Calculated properties

crystal & case & theory & remark & net per-cycle Ru growth at 300 °C [atoms/nm²] \\
\hline
two-step thermal ALD of Ru on Ru(10-15), with a ruthenocene dose followed by an O3 dose & doses: 10 Pa for 2 s then 100 Pa for 10 s, with 5 s purges & a mean-field microkinetic model on RPBE//rev-vdW-DF2 (worse than guessing on published processes) & this model missed its lab check; every site acts as a step edge in the model; the precursor already loosens a ligand as it lands; the model has no sink for the precursor's carbon, so any that stays limits growth; saturation is unsure, as dense layers rebuild the surface; etching; that may be false, as this functional puts deposition too far uphill; etching may be this functional's error & -170 \\